Crystal & Symmetry & System & Theory & Remark & Minimum optical phonon frequency ω_min at the Γ point (imaginary modes negative) [1/cm] \\
\hline
Au3PS4 & Pmn21 & - & DFT (r2SCAN) & doubtful: it relaxed to a cell whose proportions differ from the given one's by over 8% & -54.80 \\
hexagonal diamond silicon & P63/mmc & -1% biaxial strain parallel to (11-20) & DFT (r2SCAN) & - & 102.9 \\